MgV4AlC2 [P-6m2] / optB88-vdW / electronic DOS in a window of about ±0.4 eV centered on the Fermi energy 0.662 states/eV per atom
PtLa$_3$Si$_3$ [P$\bar{1}$], neutral krypton interstitial ($\mathrm{Kr_{i}}$), 28 atoms per supercell / r²SCAN / maximum host-atom displacement 0.374 Å
IrTi$_2$O$_5$ [C2/m], neutral missing titanium atom (VTi) (site 2 of 2), 48 atoms per supercell / r²SCAN / average outward breathing displacement of the defect's nearest neighbours 0.193 Å / maximum host-atom displacement 0.313 Å
Ga$_3$Rh$_4$Sc [Pmmm] / r2SCAN-L / electronic DOS in a window of about ±0.4 eV centered on the Fermi energy 0.306 states/eV per atom
Ga3P2As [Cc], (010) surface, 11.7 Å film / LDA / ionisation energy 5.35 eV
Pb$_3$SnCs$_4$Br$_{12}$ [I4/m] / HSE06 / formation energy referenced to the P4/mbm phases of CsPbBr$_3$ and CsSnBr$_3$ 1.218 meV/atom
Ga$_5$As$_3$Se$_3$ [Pmm2], tin on the gallium site (SnGa) (next to 3 As and 1 Se), 1 of 30 replaced / r²SCAN (remark: doubtful) / ΔE$_{sub}$ 1.81 eV
MoTiV$_2$O$_8$ [Immm], (001) slab, slab thickness = 9.8 Å / LDA / workfunction 5.22 eV
Zr3CoNi2Al3 [P-62m], (10-10) surface, 17.6 Å film / MS-B86bl / workfunction 3.57 eV
In3GaP4 [P-4m2], Pb substituting for Ga, 1 in 4 / r²SCAN / ΔE$_{sub}$ 1.69 eV
CaAg2Sn [Pmmn], (100) surface, 12.2 Å film / HISS / electronic DOS in a window of about ±0.2 eV centered on the Fermi energy 0.137 states/eV per atom
Sc$_2$Sr$_2$O$_5$ [C2/m], (010) slab, slab thickness = 6.2 Å / HISS / electron affinity χ 0.95 eV
Fe$_2$PbP$_4$O$_{14}$ [P$\bar{1}$] / PBEsol+DMFT (remark: not the ground state) / long-time d-shell moment in the paramagnet (maximum over sites) 4.727 μ_B / largest instantaneous d-shell magnetic moment 4.752 μ_B
Mg12S10TeSe [C2] / LDA (remark: doubtful: it includes the strain energy of another functional's geometry) / formation energy per atom -1.35 eV/atom
Pt2Pd4In [C2/m], (110) surface, 10.7 Å film / WC / electronic DOS in a window of about ±0.2 eV centered on the Fermi energy 1.217 states/eV per atom
CdPb$_2$Se$_2$Te [Immm], (010) slab, slab thickness = 6.1 Å / PBEsol / surface energy σ 0.17 J m⁻²